compound; system; method; remark; Ea (relative to the adsorbed state) [eV]; overall energy barrier (largest rise from any state to a later one) [eV]
bare Si(001)-(2×1) surface with rebonded SB steps; reaction Si2H6(g) → Si2H5* + H* (dissociative adsorption) at two neighbouring rebonded atoms at a step's foot (bare Si and bare Si), in-plane supercell area 4.73 nm²; r²SCAN+rVV10; "this method missed its lab check on barriers; other bonds change too; the steps were kept buckled, though a level form with spins is lower in some methods"; 0.18; 0.18